DFT results

In the lab, MgGeP2 (sphalerite, F-43m) at ambient pressure shows a band gap of 2.0 eV. According to HSE06, magnesium germanium diphosphide (I-42d) (under 4.5 GPa pressure) has a calculated min. direct gap of 1.937 eV.
According to r²SCAN, Al7P6Sb (Cm) has a calculated min. direct gap of 0.866 eV.
According to rev-vdW-DF2, SrGaSiH (P3m1) has a calculated min. direct gap of 1.103 eV.
Experiment gives CsSb (P212121) a band gap of 0.8 eV. According to revTPSS, cesium monoantimonide (P2_1/c) has a calculated min. direct gap of 0.754 eV.
According to HSE06, SrSbAsO6 (P312) has a calculated min. direct gap of 5.169 eV and a median energy of optical transitions of 11.94 eV.
According to GW (G0W0 from PBEsol), SnGeSSe (P2_1/m) has a calculated min. direct gap of 1.316 eV.
At the r²SCAN+D3(BJ) level, CBrAs (R3m) ((0001) plane strained biaxially by -1%) shows a calculated min. direct gap of 3.170 eV.
At the vdW-DF-cx level, C10H6S2 (P-1) shows a calculated min. direct gap of 2.549 eV.
According to HSEsol, ZnAlSbS (R3m) (cell parameters taken from CdAlSbS) has a calculated min. direct gap of 0.450 eV.
At the evGW0@r²SCAN level, PdSeBr (C2/m) (cell parameters taken from PdSBr) shows a calculated min. direct gap of 2.031 eV.
At the DD-r²SCANH+SOC level, Hg2Cd5S7 (I-4m2) shows a calculated min. direct gap of 1.733 eV.
At the TM level, AgPS (Pnma) (+3% shear strain between [010] and [100]) shows a calculated min. direct gap of 0.504 eV.
At the vdW-DF level, Rb4HfSe4 (I-42m) ((001) plane strained biaxially by +2.25%) shows a calculated min. direct gap of 1.669 eV.
Measurements on Y2O3 (Ia-3) find a band gap of 5.6 eV (approximate value). At the EV93 level, Gd2S3-type yttrium sesquioxide (Pnma) shows a calculated min. direct gap of 3.129 eV.
At the r²SCAN+rVV10 level, C12H12N2Te2 (P-1) shows a calculated min. direct gap of 1.553 eV.
When BaZrO3 (cubic perovskite, Pm-3m) is measured, the smallest direct gap is 5.3 eV (Γ-Γ). At the PBEsol level, barium zirconium oxide (I4/mcm) shows a calculated min. direct gap of 3.171 eV.
At the evGW0@PBEsol level, W2SSeTe2 (P3m1) shows a calculated min. direct gap of 0.789 eV.
At the HSE06 level, Sr2Ga2Se5 (Ima2) (cell parameters taken from Sr2In2Se5) shows a calculated min. direct gap of 0.598 eV.
At the HSE06 level, Mg4STe3 (R3m) shows a calculated min. direct gap of 2.628 eV and a harmonic mean of the directional hole effective masses of 0.493 m_e.
At the HSE06 level, PbMg2ZnTe4 (Pmm2) shows a calculated min. direct gap of 2.376 eV.
According to optB86b-vdW, C12H9NOS2 (P2_1/c) (under 2 GPa pressure) has a calculated min. direct gap of 2.515 eV.
At the HSE06 level, In3AsS3 (Cm) shows a calculated min. direct gap of 1.331 eV and a median energy of optical transitions of 5.859 eV.
At the HSE06 level, Mg2ZnS2Te (Cmc2_1) shows a calculated min. direct gap of 3.479 eV.
According to HSE06+D3, arsenic(II) sulfide (C2/c) (under 6 GPa pressure) has a calculated min. direct gap of 1.900 eV.